Computed values

Pb6Te3SeS2 (Pmmm); GGA-PBEsol; highest zone-centre vibration of the computed cell 197.3 cm⁻¹
Lu4SO7 (Cm); MACE-MPA-0+D3(BJ) (machine-learned potential); highest zone-centre vibration of the computed cell 846.8 cm⁻¹; energy of mixing from LuO2 and LuS2 in the C2/m structure 184.4 meV/atom
monoclinic Mg2Zn2SnHg3Te8 (C2); PET-OMAD-S (machine-learned potential); highest zone-centre vibration of the computed cell 242.0 cm⁻¹; energy of mixing from MgZnHg2Te4 and MgZnSn2Te4 in the I-42m structure 4.080 meV/atom
tetragonal Ba2Ni3PdP8 (P-4m2); PET-OMat-S (machine-learned potential); highest zone-centre vibration of the computed cell 447.1 cm⁻¹